Simulation summary

- *AlH$_3$ + *CoCl$_2$ → *AlH$_3$Cl + *CoCl on the mixed Al/Co-terminated CoAl(110) surface: rev-vdW-DF2 (remark: this method puts whole depositions too far uphill; the program warned about an electronic state) Δ$_r$E for separately adsorbed species -0.36 eV